Compound & Case & Theory & Remark & net Ir GPC at 200 °C [atoms/nm²] & net Ir GPC at 300 °C [atoms/nm²] \\
\hline
three-step thermal ALD of iridium on the Ir(111) surface with an Ir(hfacac)(CO)2–O2–H2 pulse sequence & doses: 10 Pa for 2 s then 100 Pa for 10 s then 100 Pa for 10 s, with 5 s purges, hfac: hexafluoroacetylacetonate & a mean-field microkinetic model on rev-vdW-DF2 (worse than guessing on published processes) & this model missed its lab check; the model has no sink for the precursor's carbon, so any that stays limits growth; self-limited growth & 1.9 & 2.7 \\